Hf3AlC2 MAX phase by r²SCAN → theoretical band-gap energy (incl. SOC) 0.00 eV
Sc2PTe in R-3m by r²SCAN → principal component of the electric field gradient at the tellurium site 5.64 ×10²¹ V/m², η_Q(Te) 0.00
BaAu2SnBi in I-4m2 by r2SCAN+rVV10 → Fermi-level density of states g(E_F) in the presence of SOC 0.39 per eV per atom
CsCeMo2O8 in P-3m1 by r2SCAN+U → energy separation between the spin-up and spin-down valence band maxima 3.21 eV, opposite-spin conduction band edge above the CBM 0.04 eV
YCu4Ag in F-43m by r²SCAN → mean Bader charge on yttrium atoms 1.68 e, mean Bader charge on copper atoms -0.31 e, mean Bader charge on silver atoms -0.43 e
SrPdCu2Ga4 in R-3m by r²SCAN (remark: metallic, and in good metals electrons carry most of the heat) → Pugh ratio (K/G) 2.11, longitudinal speed of sound 4.23 km/s, transverse elastic wave velocity v_t 2.28 km/s, Debye-averaged speed of sound 2.54 km/s, Debye temperature θ_D 289 K, lower limit of lattice thermal conductivity 0.71 W/m-K
LaCu2In2 in C2/m by r²SCAN → shear modulus 22.1 GPa, modulus of elasticity in tension 60.2 GPa, Poisson's coefficient ν 0.37, mass per unit volume 7.61 g/cm3, bulk modulus 73.6 GPa, universal anisotropy index A^U 6.0
MnV2SbO8 in Cmmm by r2SCAN+U → theoretical energy band gap 0.5 eV
Cu4Ag3 in C2/m by r²SCAN → volume-normalised absorption cross-section of a small spherical particle in water over 400–700 nm 30 μm²/μm³, volume-normalised absorption cross-section of a small spherical particle in water over 700–1350 nm 0.96 μm²/μm³
CaAg4F6 in P1 by r²SCAN → splitting of the top two valence bands 0.06 eV
Ag3Au2Zn9 in C2/m by r²SCAN → average volume of silver atoms by Bader partitioning 18.0 Å3, average volume of gold atoms by Bader partitioning 21.2 Å3, average volume of zinc atoms by Bader partitioning 13.9 Å3
Nb2CrMn in Fm-3m by r²SCAN → magnetic moment per atom 0.2 Bohr magnetons per atom
MgZrAuIn in Pmmm by r²SCAN → density of states at the Fermi energy 0.53 per eV per atom
RuZn13 in C2/m by r²SCAN → density of states at the Fermi energy 0.22 per eV per atom
Ti2Co3Ga in P-3m1 by r²SCAN → magnetization 0.31 T, spin polarization ratio at the Fermi level 100 %
Sr2MgReO6 in C2/m by r²SCAN → nearest-neighbour bond length d(Re–O) 1.91 Å, nearest-neighbour bond length d(Mg–O) 2.05 Å, nearest-neighbour bond length d(Sr–O) 2.58 Å
C20H26CdN4O12S2 in P-1 by r2SCAN+rVV10 → average volume per atom 9 Å3/atom
RhRuTe6 in P-1 by r2SCAN+rVV10 → Fermi-level density of states g(E_F) in the presence of SOC 0.49 per eV per atom
Rb4NpPu3O12 in Immm by r²SCAN → ΔH_f -2.8 eV per atom
RbGaBiH in P3m1 by HSE06 → theoretical energy band gap 0.4 eV
PmBiO4 in C2/c by r²SCAN → average volume of promethium atoms by Bader partitioning 15.4 Å3, average volume of bismuth atoms by Bader partitioning 13.3 Å3, average volume of oxygen atoms by Bader partitioning 13.8 Å3
TiPd2Zn in Pmmn by r²SCAN → number of electrons in occupied 3d states per Ti atom 2.9, barycentre of the filled part of the Ti 3d band referenced to the Fermi energy -2.22 eV, number of electrons in occupied 4d states per Pd atom 9.3, barycentre of the filled part of the Pd 4d band referenced to the Fermi energy -3.74 eV, number of electrons in occupied 3d states per Zn atom 10, barycentre of the filled part of the Zn 3d band referenced to the Fermi energy -7.51 eV
MoTe2 in Cmce by r2SCAN+rVV10 → average electron effective mass 0.68 m0
Y6Zn5Si in Cmmm by r²SCAN → volume-normalised absorption cross-section of a small spherical particle in water over 400–700 nm 15 μm²/μm³, volume-normalised absorption cross-section of a small spherical particle in water over 700–1350 nm 4.6 μm²/μm³
Fe2AlO2(BO3) in Pbam by r2SCAN+U → average volume per atom 9 Å3/atom
LaAl3Ge2 in P63/mmc by r²SCAN → Ge NQCC (absolute value) 31.8 MHz, highest-frequency Ge NQR line 5.30 MHz
Ba2Au4Zn3Bi in P-4m2 by r²SCAN → Im ε_inter at ħω = 0.5 eV 94, Im ε_inter at ħω = 0.75 eV 53, Im ε_inter at ħω = 1 eV 41, Im ε_inter at ħω = 1.25 eV 34, Im ε_inter at ħω = 1.5 eV 27, Im ε_inter at ħω = 2 eV 16
Sc2Zn3Ga2 in C2/m by r²SCAN → number of electrons in occupied 3d states per Sc atom 2.0, barycentre of the filled part of the Sc 3d band referenced to the Fermi energy -1.62 eV, number of electrons in occupied 3d states per Zn atom 9.9, barycentre of the filled part of the Zn 3d band referenced to the Fermi energy -7.65 eV, number of electrons in occupied 4s states per Ga atom 1.4, barycentre of the filled part of the Ga 4s band referenced to the Fermi energy -6.77 eV
Sr3O2(AsO4) in Cmc21 by r²SCAN → average electron effective mass 5.80 m0
LiPu2Nb3N6 in C2/m by r²SCAN → ΔH_f -1.4 eV per atom
Hf4C3As in P63/mmc by r²SCAN → principal component of the electric field gradient at the arsenic site -2.92 ×10²¹ V/m², η_Q(As) 0.00, As NQCC (absolute value) 22.0 MHz, highest-frequency As NQR line 11.0 MHz
double perovskite Ca2InOsO6 by r²SCAN → average electron effective mass 1.60 m0